DFT results

| compound | symmetry | method | interband ε2 (3 eV) | interband ε2 (5 eV) |
|---|---|---|---|---|
| LaNiCuGa | R3m | DFT (r2SCAN) | 9.7 | 5.9 |
| calcium palladium germanide (Ca<sub>2</sub>PdGe<sub>2</sub>) | C2/m | DFT (r2SCAN) | 11 | 6.7 |